First-principles data

| formula | symmetry | functional | remark | E_form [eV atom⁻¹] |
|---|---|---|---|---|
| SrCaNH | Imma | PBEsol | - | -0.8 |
| Hf3Ru2Ni | P4/mmm | optPBE-vdW | doubtful: it includes the strain energy of another functional's geometry | -0.7 |